## trigonal Bi1 Cu1 Te2 (P3m1)
HSE06, on the structure from r2SCAN+rVV10, of the electrons alone, at long wavelengths results
index of refraction calculated with HSE06: 4.631
optical birefringence from the HSE06 hybrid functional: 0.830